Simulation summary

V2SbTe (P-6m2) by DFT-r2SCAN (remark: not the ground state) => electronic DOS in a window of about ±0.2 eV centered on the Fermi energy 0.565 states/eV per atom, mean Fermi speed 3.391 10⁵ m/s, spin polarization ratio near the Fermi energy 43.94 %, largest local magnetic moment (spin contribution) 1.853 μ_B
ScAl₂BN₄ (Amm2), in the unit cell of GaAl₂BN₄ by PBE+D3(BJ) (remark: doubtful: the gap is so narrow that the bands may be crossed or inverted) => computed min. direct gap 0.839 eV